Calculated properties

crystal & space group & functional & result & measured \\
\hline
SmThGe$_{2}$ & I4$_{1}$/amd, #141 & DFT-r2SCAN & density 8.26 g/cm³; energy above competing phases 30 meV/atom; states at Fermi level 0.48 per eV per atom & - \\
SnSi$_{9}$ & Imm2, #44 & DFT-r2SCAN & density 2.89 g/cm³; energy above competing phases 53 meV/atom; cohesive energy 4.47 eV/atom & - \\
Ti$_{3}$CuBi & P4/nmm, #129 & DFT-r2SCAN & density 7.66 g/cm³; cohesive energy 4.20 eV/atom; states at Fermi level 0.791 per eV per atom & - \\
CuMn2O4 & Imma & r²SCAN+U & density 5.37 g/cm³; states at Fermi level 0.089 per eV per atom & CuMn2O4 (Fd-3m): density = 5270 kg/m³ \\
CsPt$_{5}$SnTe$_{2}$ & Cmcm, #63 & DFT-r2SCAN & density 11.84 g/cm³; energy above competing phases 272 meV/atom; cohesive energy 4.38 eV/atom; states at Fermi level 0.37 per eV per atom & - \\
bismuth-II & - & r²SCAN+rVV10 & density 10.45 g/cm³; energy above competing phases 67 meV/atom; cohesive energy 2.46 eV/atom; states at Fermi level 0.51 per eV per atom & Bi (R-3m): cohesive energy = 209.2 kJ/mol, or 2.168 eV per atom (enthalpy of atomisation at 298 K); Bi (native bismuth, R-3m): density = 9.8 g/cm³ \\
CsAg$_{7}$Bi$_{8}$F$_{32}$ & I4/mmm, #139 & r²SCAN0 & density 7.07 g/cm³; energy above competing phases 35 meV/atom & - \\
CuV$_{2}$O$_{5}$ & Pmmn, #59 & DFT-r2SCAN & density 3.76 g/cm³; energy above competing phases 22 meV/atom; cohesive energy 5.60 eV/atom & - \\
HfSiO4 & I41/amd & DFT-r2SCAN & density 6.95 g/cm³; energy above competing phases -40 meV/atom; cohesive energy 7.18 eV/atom & density = 6.95 g/cm³ (zircon type (hafnon), synthetic) \\
Ru$_{4}$Pt$_{3}$ & I4/mmm, #139 & DFT-r2SCAN & density 16.45 g/cm³; energy above competing phases 1 meV/atom; cohesive energy 6.06 eV/atom; states at Fermi level 0.75 per eV per atom & - \\
Li$_{6}$Rh$_{4}$Pt$_{8}$Ge$_{3}$Si$_{3}$ & C2/m, #12 & DFT-r2SCAN & density 12.33 g/cm³; energy above competing phases 31 meV/atom; cohesive energy 4.97 eV/atom; states at Fermi level 0.21 per eV per atom & - \\
Ba$_{39}$RuO$_{40}$ & P4/m, #83 & DFT-r2SCAN & density 6.01 g/cm³; energy above competing phases 43 meV/atom; cohesive energy 5.17 eV/atom & - \\
Hf$_{2}$ZrC$_{2}$OF & R3m, #160 & DFT-r2SCAN & density 9.76 g/cm³; cohesive energy 7.39 eV/atom; states at Fermi level 0.154 per eV per atom & - \\
lithium hexatitanate (Li$_{2}$Ti$_{6}$O$_{13}$) & C2/m, #12 & DFT-r2SCAN & density 3.25 g/cm³; cohesive energy 6.42 eV/atom & - \\
Ti$_{3}$N$_{2}$F$_{2}$ & R$\bar{3}$m, #166 & DFT-r2SCAN & density 4.60 g/cm³; cohesive energy 6.07 eV/atom; states at Fermi level 0.425 per eV per atom & - \\
HgSn(BO$_{3}$)$_{2}$ & R$\bar{3}$, #148 & r²SCAN+rVV10 & density 6.64 g/cm³; energy above competing phases 1 meV/atom; cohesive energy 5.38 eV/atom & - \\
Sc$_{6}$Al$_{4}$B$_{9}$ & P3m1, #156 & DFT-r2SCAN & density 3.38 g/cm³; energy above competing phases 65 meV/atom; cohesive energy 5.68 eV/atom; states at Fermi level 0.33 per eV per atom & - \\
Cs$_{12}$Ag$_{5}$Bi$_{6}$InBr$_{36}$ & C2/m, #12 & HSEsol & density 4.94 g/cm³; energy above competing phases 16 meV/atom & - \\
VSiO3 & C2/c & DFT-r2SCAN & density 4.05 g/cm³; energy above competing phases 35 meV/atom; cohesive energy 6.26 eV/atom & - \\
AlB2-type zirconium diboride & - & DFT-r2SCAN & density 6.07 g/cm³; cohesive energy 7.09 eV/atom; states at Fermi level 0.092 per eV per atom & density = 6.12 g/cm³ (hexagonal), cohesive energy = 484.15 kcal/mol (derived from the formation enthalpy) \\
AgBi$_{2}$Te$_{4}$ & R$\bar{3}$m, #166 & DFT-r2SCAN & density 7.66 g/cm³; energy above competing phases 51 meV/atom; cohesive energy 2.52 eV/atom; states at Fermi level 0.74 per eV per atom & - \\
Mg$_{4}$NiO$_{5}$ & Ama2, #40 & r²SCAN+U & density 4.14 g/cm³; energy above competing phases 81 meV/atom & - \\
Na2GaAlO4 & Pc & r²SCAN+rVV10 & density 3.42 g/cm³; energy above competing phases 8 meV/atom; cohesive energy 5.02 eV/atom & - \\
Pa$_{4}$N$_{5}$Te$_{3}$ & P4/nmm, #129 & DFT-r2SCAN & density 9.15 g/cm³; energy above competing phases -4 meV/atom; cohesive energy 6.42 eV/atom; states at Fermi level 0.36 per eV per atom & - \\
NaMn$_{4}$CoBi$_{4}$ & C2/m, #12 & DFT-r2SCAN & density 8.31 g/cm³; energy above competing phases 145 meV/atom; cohesive energy 2.82 eV/atom; states at Fermi level 0.38 per eV per atom & - \\
2H-silicon carbide & P6$_{3}$mc, #186 & DFT-r2SCAN & density 3.22 g/cm³; energy above competing phases -295 meV/atom; cohesive energy 6.44 eV/atom & density = 3.2 g/cm³ (2H wurtzite, single crystal, X-ray density, X-ray diffraction); SiC (β (cubic), F-43m): cohesive energy = 6.34 eV per atom \\
BiCuS & P1, #1 & DFT-r2SCAN & density 7.06 g/cm³; energy above competing phases 75 meV/atom; cohesive energy 3.21 eV/atom; states at Fermi level 0.09 per eV per atom & - \\
YZr$_{2}$VO$_{8}$ & I$\bar{4}$, #82 & DFT-r2SCAN & density 5.38 g/cm³; energy above competing phases 80 meV/atom; cohesive energy 7.01 eV/atom & - \\
GaTa$_{4}$Se$_{9}$ & P3m1, #156 & r²SCAN+D4 & density 5.99 g/cm³; states at Fermi level 0.45 per eV per atom & - \\
KTlLa$_{4}$O$_{4}$Te$_{3}$ & I4mm, #107 & DFT-PBEsol & density 6.57 g/cm³; energy above competing phases 31 meV/atom & - \\
Mg$_{2}$Ti$_{3}$Ta$_{4}$N$_{9}$ & R$\bar{3}$m, #166 & DFT-r2SCAN & density 9.44 g/cm³; energy above competing phases 161 meV/atom; cohesive energy 6.56 eV/atom; states at Fermi level 0.26 per eV per atom & - \\
KGeTaO$_{5}$ & P2$_{1}$/c, #14 & DFT-r2SCAN & density 5.02 g/cm³; energy above competing phases -3 meV/atom; cohesive energy 5.88 eV/atom & - \\